First-principles data

compound	symmetry	case	method	remark	result	measured
RbCdIrCl6(11-20) slab	No. 149	film 9.8 angstroms in thickness	HSE06 hybrid DFT	-	VBM depth below vacuum 7.23 eV	-
MnNi5	Cmmm	(010) surface, 15.7 Å film	HSEsol	-	density of states within about 0.2 eV of the Fermi energy 0.288 states/eV per atom; spin polarization near the Fermi level -21.79 %; highest spin moment of any atom 3.831 Bohr magnetons	-
tetragonal Cu3AsS4	-	-	r2SCAN meta-GGA	-	lattice parameter a 5.260 Å; lattice constant c 10.48 Å	a = 5.332 Å (luzonite)
ScRuGa5	No. 123	-	mBEEF	-	density of states within about 0.4 eV of the Fermi energy 0.356 states/eV per atom	-
InAuZrTe3	No. 11	-	SevenNet-l3i5 (machine-learned potential)	doubtful: it relaxed to a cell whose proportions differ from the given one's by over 8%	heat of formation -0.52 eV per atom	-
magnesium tetraboride	No. 62	-	HSE12s	-	theoretical bandgap energy 0.60 eV	-
RbK3Na2As2	No. 156	-	PET-OMat-S (machine-learned potential)	-	average volume per atom 34.7 Å³/atom	-
Pd3Cu2Au3	No. 38	-	HSE06 hybrid DFT	doubtful: it includes the strain energy of another functional's geometry	formation energy referenced to the Cmmm phases of Pd3Cu5 and Pd3Au5 -12.25 meV per atom	-
InGaPAs	No. 3	cadmium substitutional on indium (site 1 of 2), 1 in every 6 substituted	r2SCAN meta-GGA	-	substitutional energy 1.04 eV	-
KNa2Au3P2	No. 166	neutral phosphorus vacancy, 32 atoms per supercell, pure elements as reference	r2SCAN meta-GGA	doubtful	E_form 1.95 eV	-
Mg3Cd2Zn3S8	Pm	Sb substituting for Mg (site 3 of 3), 1 in 6	r2SCAN meta-GGA	-	lattice parameter a 6.903 Å; unit-cell edge length b 3.939 Å; lattice constant c 13.23 Å; average distance from the dopant site to its 4 nearest neighbors 2.720 Å; atomic volume change ΔΩ/Ω0 1.449 %	-
Ge3C2	Imm2	neutral Ge vacancy (next to 2 C), 30-atom cell, Ge-rich	DFT (PBEsol)	doubtful: it relaxed to a cell whose proportions differ from the given one's by over 8%	E_form 0.65 eV	-
L21 ZrRu2Sn	-	neutral ruthenium-on-tin antisite, 32-atom host supercell	r2SCAN meta-GGA	doubtful: the average over energy may be far from the value at the Fermi level itself, and can even change the other way	density of states within about 0.4 eV of the Fermi energy 0.309 states/eV per atom	-
Mn7Fe	No. 225	neutral manganese vacancy (next to 2 Fe and 10 Mn), 32-atom host supercell	BEEF-vdW	doubtful	M_tot per cell 1.182 Bohr magnetons	-
HoSI	No. 59	-	HISS	-	highest spin moment of any atom 3.999 Bohr magnetons	-
CaRuB(101) slab	No. 129	film 10.6 angstroms in thickness	r2SCAN+SOC	-	WF 3.89 eV	-
In5Ga3P8	P1	Sn substituting for In (site 1 of 5), 1 in 10	r2SCAN meta-GGA	-	theoretical max. energy gap near EF 1.171 eV; theoretical energy separation between the highest filled and lowest empty states 0.000 eV	-
In3NP2	No. 44	silicon substitutional on phosphorus, 1 in every 10 substituted	r2SCAN+SOC	doubtful: it includes the strain energy of another functional's geometry	substitutional energy 2.01 eV	-
Cd2Hg2ZnTe5	No. 119	-	SevenNet-l3i5 (machine-learned potential)	without LO-TO splitting	highest Γ-point phonon frequency 164 cm-1	-
Cu2HgIn2S5(010) slab	No. 8	film 5.9 angstroms in thickness	r2SCAN meta-GGA	-	average nearest-neighbor distance 2.315 Å; z_max − z_min of the slab's atomic positions 4.596 Å; closest atom–atom distance 2.213 Å	-
CaCo4As2	-	(100)-cut slab, ~14 Å thick, indexed on the ordered crystal's axes, outermost As replaced by Sb	r2SCAN meta-GGA	doubtful	WF 4.70 eV	-
SrCa2As2P	Amm2	-	MACE-MPA-0 (machine-learned potential)	-	transverse elastic wave velocity in the polycrystal 2.811 km/s; θD^el 309.3 K	-
La9In3O2	No. 164	tin substitutional on indium (site 2 of 2), 1 in every 6 substituted	HSE06 hybrid DFT	-	density of states within about 0.4 eV of the Fermi energy 0.690 states/eV per atom	-
Ga7PAs2Sb4	No. 44	neutral phosphorus-on-arsenic antisite (site 1 of 2), 28 atoms per supercell, pure elements as reference	r2SCAN+rVV10	-	E_form 0.02 eV	-
lanthanum tantalate	No. 36	scandium substitutional on tantalum, 1 in every 4 substituted	r2SCAN+D3(BJ)-ATM	-	M_tot per cell 2 Bohr magnetons; highest spin moment of any atom 0.753 Bohr magnetons	-
chalcopyrite copper aluminum sulfide	-	iridium substitutional on aluminum, 1 in every 8 substituted	HSE06 hybrid DFT	-	M_tot per cell 2 Bohr magnetons; highest spin moment of any atom 1.088 Bohr magnetons	-
Nb2MoCu	P4/mmm	neutral Mo-on-Nb antisite, 32-atom cell	r2SCAN meta-GGA	-	density of states within about 0.4 eV of the Fermi energy 0.726 states/eV per atom	-
BaAgF5	No. 2	oxygen substitutional on fluorine (site 2 of 5), 1 in every 20 substituted	r2SCAN meta-GGA	-	M_tot per cell 1 Bohr magnetons; highest spin moment of any atom 0.871 Bohr magnetons	-
Pd2Si	P-62m	-	DFT-LDA	-	theoretical bandgap energy 0.00 eV	band gap = 0 eV (a metal, no gap)
WSTe	-	In substituting for W (6-fold site) in a sheet, 1 in 12	HISS	doubtful	theoretical max. energy gap near EF 0.871 eV; theoretical energy separation between the highest filled and lowest empty states 0.871 eV	-
HInO2	P213	Pb substituting for In, 1 in 8	optB86b-vdW	doubtful: the moment doesn't fit the electron count, so bands are partly filled on this k-mesh	M_tot per cell 0.526 Bohr magnetons; highest spin moment of any atom 0.124 Bohr magnetons	-
Cs2Li3I5	C2/m	(010) surface, 9.3 Å film	HSE06 hybrid DFT	-	VBM depth below vacuum 6.37 eV	-